DFT results

- CoAlCl6 (space group C2/m): DFT-HSE06 (remark: doubtful: it includes the strain energy of another functional's geometry) energy difference ΔE with respect to the C2 ordered configuration -0.183 meV per atom